1. SrTa3Au (Pmma, orthorhombic): r²SCAN formation energy -0.28 eV atom⁻¹
2. VCu (P4/nmm): r²SCAN largest atomic magnetic moment 0.83 μ_B, μ_0M 0.00 T, Fermi-level spin polarization magnitude 0.00 %, energy of the lowest non-ferromagnetic order relative to the ferromagnetic state -9 meV per magnetic atom
3. Zr4PtSi4 (C2/m, monoclinic): r²SCAN magnetization M 0.00 μ_B/atom
4. (0001) ZrNb2MnFe4 surface (R3m, rhombohedral): r²SCAN surface energy per unit area 2.37 J m-2
5. LaMg3AlN4 (P42/m), no spin: r²SCAN cell volume per atom 12.9 Å^3/atom
6. GaNbTe3 (P4/nmm, tetragonal): r2SCAN+rVV10 cell volume per atom 29.1 Å^3/atom
7. CoNi3Ge2 (P21/m): r²SCAN magnetization M 0.00 μ_B/atom
8. Bi2TeSe5 (P1, triclinic): r2SCAN+rVV10 ρ 6.60 g/cm³, energy above the lowest-energy combination of other phases 23 meV per atom, cohesive energy 2.89 eV atom⁻¹
9. (203) MnGaSi surface (Pnma, orthorhombic), spin polarization neglected: r²SCAN surface energy per unit area 1.93 J m-2
10. V3Mn2C2 (I4/mmm, tetragonal): r²SCAN cell volume per atom 10.9 Å^3/atom
11. ZnSnO (P3m1, trigonal): r2SCAN+rVV10 cell volume per atom 16.8 Å^3/atom
12. KNiCoSe2 (C222, orthorhombic): r²SCAN formation energy -0.63 eV atom⁻¹
13. (103) Cu3GaTe4 surface (I-42m, tetragonal): r2SCAN+rVV10 surface energy per unit area 0.59 J m-2
14. OsSbSe (Pbca, orthorhombic): G0W0 with spin-orbit coupling computed bandgap 1.15 eV
15. Mn3Br8 (C2/c): r2SCAN+U+rVV10 largest atomic magnetic moment 4.40 μ_B, μ_0M 0.50 T, Fermi-level spin polarization magnitude 100 %, energy of the lowest non-ferromagnetic order relative to the ferromagnetic state 6 meV per magnetic atom
16. ε-Fe2O3: r2SCAN+U+rVV10 modulus of rigidity 66 GPa, Young modulus 177 GPa; vs measured: Fe2O3 (hematite, R-3c): Young's modulus = 200 GPa (approximate); Fe2O3 (trigonal, R-3c): shear modulus = 93 GPa (polycrystal, 293 K, isotropic average from single-crystal data)
17. InAlSi2S6 (R3, rhombohedral): HSE computed E_g^dir 3.11 eV
18. AlVSeS3 (P21/m): r2SCAN+rVV10 cell volume per atom 21.9 Å^3/atom
19. AlNb2O6 (P42/mnm): GGA-PBEsol ρ 5.34 g/cm³, energy above the lowest-energy combination of other phases 37 meV per atom
20. Cr2Mn (P-3m1, trigonal): r2SCAN+rVV10 computed bandgap 0.00 eV
21. Cu7MnFe10O24 (C2/m, monoclinic): r²SCAN K_0 176 GPa
22. CaCu2O3 (C2/c, monoclinic): r2SCANh cell volume per atom 11.4 Å^3/atom
23. Zn3HfO5 (P21/c, monoclinic): r²SCAN magnetization M 0.00 μ_B/atom
24. Ag3B7O13Cl (F-43c): r²SCAN ρ 4.54 g/cm³, energy above the lowest-energy combination of other phases 10 meV per atom, cohesive energy 5.71 eV atom⁻¹
25. Na2Ni3TiO6 (C2/m): r²SCAN largest atomic magnetic moment 1.60 μ_B, μ_0M 0.00 T, energy of the lowest non-ferromagnetic order relative to the ferromagnetic state -53 meV per magnetic atom
26. NaFe21O32 (C2, monoclinic): r2SCAN+U formation energy -1.69 eV atom⁻¹
27. CuHgPCl (C2/m, monoclinic): r2SCAN+rVV10 cell volume per atom 23.6 Å^3/atom
28. Mg3TiPd2 (Fd-3m, cubic): r²SCAN magnetization M 0.00 μ_B/atom
29. Cs3TmSb2 (Ibam, orthorhombic): r²SCAN formation energy -0.82 eV atom⁻¹
30. Cr2WSe5 (P-3, trigonal): r2SCAN+rVV10 formation energy -0.72 eV atom⁻¹
31. Nb3In6Si (C2/m, monoclinic): r²SCAN ρ 7.27 g/cm³, energy above the lowest-energy combination of other phases 129 meV per atom, cohesive energy 3.97 eV atom⁻¹, D(E_F) 0.56 per eV per atom
32. Fe3Ni2 (C2/m, monoclinic): GGA-PBEsol modulus of rigidity 80 GPa, Young modulus 212 GPa; vs measured: Fe0.60Ni0.40 (alloy, Fm-3m): shear modulus = 72 GPa (paramagnetic-state modulus)